WF⁺ + H + 2e⁻ channel in electron ionization of gaseous WHF by B2GP-PLYP-D3(BJ)//ωB97X-D3(BJ) (remark: not checked against measurements) → thermochemical threshold E_th(0 K) 11.00 eV
gas-phase ion-pair formation e⁻ + SiPh(OMe) → SiPh⁺ + OCH3⁻ + e⁻ by B2GP-PLYP-D3(BJ)//ωB97X-D3(BJ) (remark: not checked against measurements) → thermochemical threshold E_th(0 K) 9.69 eV
famatinite-type Cu3SbSe4, crystal structure from r2SCAN by HSE06 + Boltzmann transport with a constant relaxation time (remark: the same calculation in r2SCAN missed its lab check on Hall coefficients for a constant mean free path; its Fermi surface is small, so slight doping could change this greatly) → ordinary Hall effect (OHE) coefficient in a weak a-axis magnetic field at 295 K (negative for electrons) -456 ×10⁻¹⁰ m³/C, ordinary Hall resistivity per unit field ρ_H/B at 295 K for weak B along c (negative for electron-like conduction) -530 ×10⁻¹⁰ m³/C, ordinary Hall effect (OHE) coefficient averaged over orientations at 295 K (weak field, negative for electrons) -481 ×10⁻¹⁰ m³/C
conversion of aqueous [Sn(NH3)4]²⁺ to [Sn(NH3)5]²⁺ by uptake of one NH3 by r²SCAN-D4/SMD//B3LYP-D4 with 12 explicit outer waters (remark: the same calculation in ωB97M-V/SMD missed its lab check; the method's mean absolute error on like measurements is 1.9 log units) → log K for binding at 25 °C 1.8
reaction Mo((CH3)3CN)2(HN(CH3)2)(N(CH3)2)(NH)* → Mo((CH3)3CN)2(N(CH3)2)(NH)* + HN(CH3)2* on Mo/N-terminated β-Mo2N(001) by harmonic transition-state theory on r²SCAN+rVV10//rev-vdW-DF2 (remark: the same calculation in rev-vdW-DF2 missed its lab check on barriers) → log10 k_fwd (s⁻¹) at 200 °C 12.0, log10 k_fwd (s⁻¹) at 300 °C 12.2, log10 k_fwd (s⁻¹) at 400 °C 12.4
Si in place of Hf at the 180° domain wall on (010) in polar orthorhombic (Pca21) HfO2, with the tetragonal pattern kept and the polar layers in register, at -1% biaxial strain across the polar axis, charge 0, defect at (0, 0, 0) of the non-polar parent's cell, one defect per 53 Å² of wall, wall moving with oxygen staying in its cation tetrahedron by HSE06 on r²SCAN+rVV10 geometries (remark: not checked against measurements) → domain-wall propagation barrier in the absence of the defect, at equal wall area 0.193 eV
amorphous In-Ga-Zn oxide (In:Ga:Zn = 4:1:1), O atom (bonded to 4 In at 2.10 to 2.24 Å), defect-free, quenched sample 2 by DFT (r2SCAN) (remark: such values missed their lab check; a learned potential made the glass) → ¹⁷O quadrupole coupling C_Q (eQV_zz/h) -1.96 MHz, asymmetry parameter η of the electric field gradient tensor 0.36
Si0.5Ge0.5(100)-(2×1), with one H on each dimer atom, etch step (*Ge)2(*SiH)GeH + OH(g) → (*Ge)2(*SiH)Ge• + H2O(g) (OH• taking H), 1.22 nm² cell by r²SCAN+rVV10 (remark: one random arrangement of the alloy) → zero-point energy correction to the reaction energy from separated reactants to separated products 0.15 eV
Cu [Fm-3m, no. 225], W impurity on the (100) surface, unreconstructed vicinal (9 -1 1) surface, steps along [011], terrace width 11.4 Å, one W per 7.6 Å of step length, W substituting for a step-edge Cu atom by r²SCAN+rVV10 on rescaled PBEsol geometries (remark: relaxed with another moment than this method's) → magnetic moment on the W atom 1.8 Bohr magnetons
gas-phase ion-pair formation e⁻ + MoCp2(NH2)2 → MoCp2(NH2)⁺ + NH2⁻ + e⁻ by r²SCAN-D4//ωB97X-D3(BJ) (remark: not checked against measurements) → thermochemical threshold E_th(0 K) 6.66 eV
amorphous Si40O70 (SiOₓ, x = 1.75), reaction Si-O + HF → Si-F + H-O of one molecule with one Si-O bond, for cleavage of one representative 1.63 Å bond between the attacked Si, bound to 3 O and 1 Si, and the leaving O, bridging 2 Si at 147° by r²SCAN+rVV10 (remark: this method missed its lab check on reaction energies; the glass is a bond-switching model; the attacked bond doesn't fully break) → free energy change of the reaction at 25 °C with every gaseous species at 1 bar 1.06 eV, free energy change of the reaction at 400 °C with every gaseous species at 1 bar 1.62 eV, free energy change of the reaction at 900 °C with every gaseous species at 1 bar 2.36 eV
amorphous Si3N4 with 4.3 NH2 and 4.3 NH per nm², reaction [C2H2N3]* + MoCl5 → Cl* + [C2H2N3]MoCl4 at a full inhibitor layer of 1,2,4-triazole (bound by triazole + NH2* → C2H2N3* + NH3; 3.4 per nm²), less one molecule per cell,, 1.16 nm² cell, gas at 10 Pa by transition-state theory on HSE06-D3(BJ)//r²SCAN+rVV10 (remark: not checked against measurements; its edge-sharing tetrahedra may be unusually reactive; one patch of a glass that a learned potential made; the slab has a lower form; with estimated vibrations) → log10 of the forward rate constant from the adsorbed state (s⁻¹) at 400 °C -2.2
polar orthorhombic (Pca21) Hf0.5Zr0.5O2 with uncompensated vacancies on 1.56% of the O sites, stress-free, one quasi-random Hf16Zr16O63 cell, single domain, axis 1 the long one and 3 along the polarization as counted from fluorite by DFT (r2SCAN) (remark: not checked against measurements) → elastic stiffness C11 371 GPa, elastic stiffness C22 395 GPa, elastic stiffness C33 378 GPa, elastic stiffness C23 126 GPa, elastic stiffness C13 108 GPa, elastic stiffness C12 144 GPa
gaseous AlHMeCl, name: chlorohydrido(methyl)aluminium by B2GP-PLYP-D3(BJ)//ωB97X-D3(BJ) → vertical ionization energy 10.61 eV, adiabatic ionization energy (AIE) 9.79 eV
isolated neutral Cu–I atom pair, energy: CM frame, scattering: classical, potential: repulsive part, state: lowest found by scalar-relativistic MP2 (remark: not checked against measurements) → momentum transfer cross-section σ_mt at a collision energy of 100 eV 4.31 Å², momentum transfer cross-section σ_mt at a collision energy of 300 eV 2.81 Å², momentum transfer cross-section σ_mt at a collision energy of 1000 eV 1.58 Å²
third transition state in the aqueous cleavage of the Si-O bond of Si(OSiH3)3-OH (a cluster model of SiO2) by HF2⁻ with NH4⁺, 3 further explicit waters, etchant at 1 mol/L, its parts already together, associative path; at this point: Si-O breaks by ωB97M-V/SMD//B3LYP-D4 → Si-O Wiberg bond order (bond to the leaving group) 0.20, IAO charge on the central Si atom 1.95 e, leaving-oxygen IAO charge -0.75 e